First-principles data

With DFT-r2SCAN, we obtain for θ-CuAl₂ with W substituted on Cu sites at the (101)[010] symmetric tilt grain boundary (Cu substitutional site, 1.3 Å off the boundary plane, 1 solute/0.92 nm²) (remark: not checked against measurements; a lower structure of the clean boundary exists; the solute relaxes over 1 Å off that site) an energy of the segregated solute minus that of the solute on a substitutional site in bulk CuAl₂ of -0.09 eV.